Calculations on orthorhombic K2MgBrClI2 in No. 71 with DFT (r2SCAN) (remark: doubtful: the cell and its end members may not have kept one structure) yield a ΔE_mix vs. I4/mmm K2MgCl2I2 and I4/mmm K2MgBr2I2 of 0.594 meV per atom.

With MVS, we obtain for rhombohedral CrWCl6 in No. 148 (remark: not the ground state) a magnetic moment per atom of 0.07 μB/atom.

Calculations on rhombohedral ordered Mg0.75Zn0.25S0.25Te0.75 in No. 160 with GW (G0W0 from HSE06) yield a calculated band gap E_g of 3.09 eV.

Calculations on trigonal V2TiSiC4 in No. 156 (+2.25% uniaxial strain along [0001]) with DFT (r2SCAN) yield a lattice parameter a of 3.159 angstrom, a c of 10.77 angstrom, a ρ_calc of 4.032 g cm⁻³, a mean NN distance of 1.920 angstrom, a shortest V–neighbor distance in the first coordination shell of 1.868 angstrom and a longest V bond length in the first coordination shell of 2.063 angstrom.

Calculations on cubic ReGa in No. 198 with DFT (r2SCAN) yield an average volume per atom of 14.6 Å^3/atom.

With PET-OMat-S+D3(BJ) (machine-learned potential), we obtain for trigonal HfSn4S6Se4 in No. 156 an elastic stiffness constant C44 of 11.09 GPa and a VRH Poisson's ratio of 0.252.

With r²SCAN+rVV10+SOC, we obtain for trigonal WMo2Se2Te4 in No. 156 (+2% biaxial strain in the (0001) plane, other dimensions held) a ΔE vs. the undeformed cell of 10.54 meV per atom and a ⟨σ_∥⟩ (tension positive) of 3.292 GPa.

With rev-vdW-DF2, we obtain for 3R-tungsten diselenide (+0.5% biaxial strain in the (0001) plane) a lattice parameter a of 3.318 angstrom, a c of 19.58 angstrom, a ρ_calc of 9.124 g cm⁻³, a mean NN distance of 2.541 angstrom, a shortest Se–neighbor distance in the first coordination shell of 2.541 angstrom and a longest Se bond length in the first coordination shell of 2.542 angstrom. As measured, unstrained WSe2 (hexagonal, P63/mmc) has a density of 9.2 g/cm³ (298 K).

Calculations on cubic Co4Ti3Al in No. 229 with vdW-DF-cx yield a magnetic moment per atom of 0.24 μB/atom.

With hybrid DFT (HSE06), we obtain for monoclinic ordered Al1.5Ga0.5S2Se in No. 8 (on the lattice of Al3InS4Se2) a lowest optical phonon frequency at Γ (imaginary shown as negative) of 55.72 cm⁻¹.

With r²SCAN-L, we obtain for rhombohedral Cs2AuF in No. 166 a calculated direct band gap of 2.950 eV.

With DFT (PBEsol), we obtain for rhombohedral Ca2Pt3Cu in No. 166 a (ρλ)_ab of 13.25 10⁻¹⁶ Ω m², a ρ_0 × λ (∥ c) of 14.17 10⁻¹⁶ Ω m², a VRH Poisson's ratio of 0.308, a longitudinal wave speed c_L in a polycrystal of 4.295 km s⁻¹, a v_t (polycrystal) of 2.261 km s⁻¹ and a Debye temperature from elastic constants of 289.0 K.

Calculations on tetragonal CrAg8 in No. 139 with DFT (r2SCAN) yield an average volume per atom of 17.2 Å^3/atom.

With PBEsol+SOC, we obtain for ThOsH6 in R-3m (remark: doubtful) an orientationally averaged effective hole mass (harmonic average) of 2.273 m_0.

Calculations on rhombohedral ordered In0.5Al0.5Sb in No. 160 (on the lattice of InGaSb2) with DFT-LDA yield a calculated direct band gap of 0.210 eV.

With SCAN+rVV10, we obtain for rhombohedral TlKF2 in No. 166 an enthalpy of formation of -2.39 eV/atom.